ωB97X-D3(BJ) predicts that gaseous Ti(NH2)2(NMe2)2⁺ (doublet, cation of: diamidobis(dimethylamido)titanium) has a shortest centre–ligand Ti–N bond distance of 1.839 Å, a longest Ti–N distance from the central atom to a ligand of 2.090 Å, a smallest N–Ti–N bond angle of 97 ° and a ∠(N–Ti–N)_max of 116 °.

LAK on r²SCAN geometries predicts that an O atom (bonded to 1 In, 1 Ga and 1 Zn; 3.96 Å from the defect) at an O vacancy holding one H (charge -1; as H on metal; the missing O was bonded to 1 In and 2 Ga; nearest metals Ga at 1.6 Å, In at 2.1 Å, Ga at 2.5 Å, Zn at 3.4 Å and In at 3.5 Å) in low-density amorphous structure of InGaZnO4 at 5.53 grams per cubic centimetre (remark: such values missed their lab check; a learned potential made the glass; metals trap two of the electrons, and in HSE06 such forms are almost never as stable as charge +1; includes a lasting rearrangement of the glass) has an oxygen-17 quadrupolar coupling C_Q of 4.44 MHz.

DD-PBE0 on HSE06 geometries predicts that a defect pair of B at the Si position and N at the O position in α-quartz SiO2 (charge -1, spin 1/2, about C1 symmetry, nucleus: Si with 4 O at 1.58 to 1.63 Å, 3.71 Å from the atom with the most spin) has a spin-up minus spin-down electron count in the atom's Voronoi cell of 0.001 electrons.

B3LYP-D4/C-PCM with 12 explicit outer waters gives aqueous [In(SO4)(H2O)5]⁺ (octahedral, singlet, ligand bound by 1 sulfuryl O; ligand, in any protonation state: sulfate) a mean bond length from In to the ligand's sulfuryl O of 2.162 Å, an average In–Ow bond distance of 2.193 Å, a total number of HBs donated to the outer solvating waters of 8 and a number of hydrogen bonds donated to the solute by outer-shell water molecules of 4.

CCSD(T)//ωB97X-D3(BJ) gives the gas-phase bond fission of BHCl2 yielding BCl2 + H (remark: not checked against measurements) a bond cleavage energy at 0 K of 4.46 eV.

HSE06 on r²SCAN+rVV10 geometries gives layered hexagonal (held flat) AlN with Gd on 33.3% of the cation sites (clamped to the wurtzite phase's (0001) plane at -1% biaxial strain, one quasi-random Al32Gd16N48 cell) (remark: this method missed its lab check; 4f levels left out) a calculated energy band gap (counting any defect levels) of 2.89 eV.

r²SCAN gives a defect pair of Si at the In position and an interstitial H atom in c-In2O3 (charge +2, C1 symmetry, local vibrational mode: the 4th highest of 7, mainly a stretch of O-Si) (remark: its lab check passed, but had no case like this) a ²⁸Si→³⁰Si isotope shift of the harmonic frequency for the defect's Si atom of -9.6 1/cm and a ¹⁶O → ¹⁸O isotope shift of the harmonic frequency for an O atom 1.67 Å from the defect Si atom of -24.8 1/cm.

r²SCAN+rVV10//rev-vdW-DF2 predicts that the reaction AlH2(EtCp)* → AlH(EtCp)* + H* on Al/Co-terminated CoAl(110) (remark: the same calculation in rev-vdW-DF2 missed its lab check; the slab's lower magnetic state isn't used) has a forward barrier Ea,fwd, referenced to the adsorbed reactant of 0.06 eV and an apparent activation barrier, referenced to the gas-phase reactant of -4.55 eV.

transition-state theory on ωB97M-V//r²SCAN+rVV10 predicts that the reaction SiH4(g) + H* → SiH3* + H2(g) (exchange with a surface group; the molecule's Si atom gives one of its own H atoms to the leaving group, and takes the surface's) at a surface Si atom that is rebonded to a step on H-covered Si(001)-2×1 with rebonded SB steps (4.73 nm² cell) (remark: not checked against measurements) has a base-10 logarithm of the per-site rate (s⁻¹, per free site) of barrier crossing from the gas at 1 Torr and 400 °C of -11.2, a base-10 logarithm of the per-site rate (s⁻¹, per free site) of barrier crossing from the gas at 1 Torr and 600 °C of -7.4, a base-10 logarithm of the per-site rate (s⁻¹, per free site) of barrier crossing from the gas at 1 Torr and 800 °C of -5.0, a base-10 logarithm of the per-site rate (s⁻¹, per free site) of barrier crossing from the gas at 1 Torr and 1000 °C of -3.3, a log10(k/s⁻¹) from the adsorbed state at 400 °C of -4.4 and a log10(k/s⁻¹) from the adsorbed state at 600 °C of -0.4.

TASK on r²SCAN geometries gives Si (Fd-3m) with Al on 1.85% of the Si sites (9.2×10²⁰ cm⁻³) (periodic array of neutral dopants, at the undoped r2SCAN lattice, no spin-orbit coupling) (remark: the same calculation in HSE06 missed its lab check) a hole conductivity effective mass of 0.350 mₑ and a bare plasma energy of 1.90 eV.

r²SCAN+rVV10 gives adsorbed atomic oxygen on the pristine α-MoO3(010) surface (surface concentration 0.77E14 cm-2) a shortest bond from adsorbate O to surface Mo of 1.89 Å and a shortest O(ads)–O(surf) bond of 1.43 Å.

PBEsol predicts that monoclinic Hf0.5Zr0.5O2 of space group P21/c doped with Gd at a 6.25% cation-site fraction and F at a 3.12% anion-site fraction (fully relaxed, single Hf15Zr15Gd2O62F2 SQS) has an εr^S (static, mean) of 19.2, a smallest eigenvalue of the static εr tensor at zero strain change of 16.0, an intermediate principal static dielectric constant at constant strain of 19.8 and a highest principal static k value at fixed strain of 21.6.

r²SCAN+rVV10 gives a free-standing (111) film of 5 cation layers cut from monoclinic (P21/c) ZrO2 (with 4 × (O added as a peroxide) on each face per 49 Å² cell) (remark: not checked against measurements) an average metal–oxygen bond distance for surface O bonded to 3 cations of 2.06 Å, an average Bader charge on surface O atoms bonded to 3 cations of -1.28 e, an average metal–oxygen bond distance for surface O bonded to 4 cations of 2.24 Å, an average Bader charge on surface O atoms bonded to 4 cations of -1.36 e, a mean bond length of peroxide O bound to 1 cation (at the surface) of 2.05 Å and a mean Bader charge of peroxide O bound to 1 cation (at the surface) of -0.56 e.

HSE06 on r²SCAN+rVV10 geometries predicts that wurtzite MgO with 2 Be for Mg in 16 formula units (single SQS, zero stress, space group P2/m) (remark: not checked against measurements; the wurtzite cell's phonons weren't tested) has a calculated energy band gap of 4.96 eV.

PBEsol gives wurtzite Al0.67Sc0.33N with 16.7% Lu on the cation sublattice (fully relaxed, single Al24Sc16Lu8N48 SQS) (remark: the same calculation in r2SCAN+rVV10 missed its lab check) a kt^2 of 37.5 %.

HSE06 + transition-state theory with a kT/h prefactor gives V_O defect in the interface region of a-HfO2 on a-InGa3Zn2O8 (1.0 Å into the amorphous HfO2 from interface 1, total charge +2, reaction: H in the O vacancy + H on a nearby anion → the vacancy + H2) (remark: one path at one site in one model; the H2 is bound to the site; the reactants have a lower arrangement; not checked against measurements) a log10(k_forward [s⁻¹]), ZPE included, at 125 °C of 6.5 and a log10(k_forward [s⁻¹]), ZPE included, at 400 °C of 9.4.

RPBE on r²SCAN geometries gives Co diffusion via vacancies in Ti3SiC2 (space group P63/mmc) (substitutional on the Si site, paired with V_Si) a m_Co at the TS of 0.0 Bohr magnetons.

HSE06 predicts that Cu on Si's site in zinc-blende SiGe (space group F-43m) (an ordered alloy, charge 0, spin 1/2, about Cs symmetry, nucleus: Cu with 4 Ge at 2.33 to 2.39 Å, part of the defect, 2.39 Å from the atom with the most spin) (remark: transition-metal guests' couplings missed their lab check; not the lowest state that a search found; not HSE06's ground state; probably depends on the cell's size; a mean over unlike nuclei or directions; sensitive to the k-mesh; much of the isotropic part may be the PAW potential's error; rough, as it's sensitive to the k-mesh; the orbital term is left out, and may be large) has a Fermi contact contribution to the ⁶³Cu hyperfine coupling of -56.0 MHz.

r²SCAN+rVV10 predicts that the band of the O-H stretch of hydrogen-bonded OH bonded to two Al (one mode per cell) at the reacting site after the step O-H* + MoOCl4 → O-MoOCl3* + HCl on hydroxylated α-Al2O3(0001) with a bridging OH density of 15.3 nm⁻² (simulation cell of 1.4 nm²) (remark: the product may have lower forms) has a mean bond length ⟨r⟩ of the stretching bonds of 0.962 Å, a bond-projected interatomic force constant in Cartesian coordinates of 47.2 eV/Å² and a H···O hydrogen-bond length of 1.94 Å.

LDA predicts that the noncentrosymmetric orthorhombic Pca2₁ polymorph of HfO2 (at zero stress) (remark: not checked against measurements) has an arithmetic mean of the Voigt and Reuss bulk moduli of 239 GPa and a GH of 121 GPa.

r²SCAN+rVV10 predicts that wurtzite GaN with Gd on 16.7% of the cation sites ((0001) film at +1% biaxial strain, one quasi-random Ga40Gd8N48 cell) (remark: this method missed its lab check) has an ε∞ perpendicular to c of 5.95 and an extraordinary component of the high-frequency dielectric tensor, E ∥ c of 5.99.

r²SCAN-D4/SMD//B3LYP-D4 predicts that the aqueous cleavage of the Si-N bond of Si(NH2)3-NHSiF3 (a cluster model of silicon nitride) by H3PO4 (3 further explicit waters, etchant at 1 mol/L, associative path) (remark: this method missed its lab check) has a free energy of the pre-reaction complex with respect to the isolated reactants at 25 °C of -15.2 kJ mol⁻¹, a G(TS1) − G(separated reactants) for Si–O formation at 25 °C of 14.6 kJ mol⁻¹, a relative free energy ΔG of the adduct IM1 at 25 °C (separated reactants taken as zero) of 11.1 kJ mol⁻¹, a ΔG(TS2, 3 H transfers) vs. separated reactants at 25 °C of 5.0 kJ mol⁻¹, a G(INT2, adduct) − G(separated reactants) at 25 °C of -50.6 kJ mol⁻¹ and a free energy of the H-transfer transition state TS3 relative to the isolated reactants at 25 °C of 0.9 kJ mol⁻¹.

PBE0-D3(BJ)/SMD//B3LYP-D4 predicts that the aqueous cleavage of the Si-O bond of Si(OSiH3)F2-OSiH3 (a cluster model of SiO2) by HF (4 further explicit waters, etchant at 1 mol/L, associative path) (remark: this method missed its lab check; the change with temperature is unreliable) has a decadic logarithm of the Eyring–Polanyi rate per bond in s⁻¹ at 80 °C with etchant at 1 mol dm⁻³ of 3.3.

RPBE gives the Si adatom on the terminating Si layer of C49-structured TiSi2(021) (as-cleaved surface cell kept, top atoms shifted to the lowest minimum found) (remark: not checked against measurements; uses lower magnetic states in which it wasn't relaxed) a 300 °C effective formation energy referred to the bulk crystal at stoichiometry of 0.35 eV.